formula & symmetry & case & functional & remark & result \\
\hline
WF6 on β-Si3N4(0001) with 6.0 Cl and 6.0 NH per nm² & - & adsorbed as the whole molecule, 0.67 per square nanometre & r2SCAN+rVV10 & at best metastable, as a reacted form is lower in r2SCAN+rVV10 & shortest non-bonded adsorbate W to surface Cl distance 4.05 Å; largest change in tungsten-fluorine bond length on adsorption 0.005 Å \\
Mo (molybdenum) & Im-3m & pair of substitutional tungsten (replacing molybdenum) and interstitial oxygen atoms, periodic simulation cell of 108 sites & DFT (r2SCAN) & - & W–O separation in the most stable configuration found 4.85 Å \\